Simulation summary

compound, space group, theory, remark, formation energy [eV per atom]
Sr4SnTe5, R-3m, PET-MAD-S 1.6 (machine-learned potential), -, -1.69
InBPAs, Pmm2, DFT-HSE06, doubtful: it includes the strain energy of another functional's geometry, 0.07
K2Na2SeTe, P4mm, PET-MAD-S 1.6 (machine-learned potential), -, -1.27
YPt2Au3, Imm2, DFT-r2SCAN, -, -0.65